VSiO3 (R-3, No. 148), temperature: 600
functional: Boltzmann equation in the hybrid HSE06
remark: without scattering by spins
average lattice thermal conductivity at 600 K (HSE06): 13.7 W m⁻¹ K⁻¹
lowest directional lattice thermal conductivity at 600 K from the Boltzmann transport equation with HSE06: 12.94 W m⁻¹ K⁻¹
max-to-min anisotropy ratio of the phonon thermal conductivity at 600 K from HSE06 BTE calculations: 1.09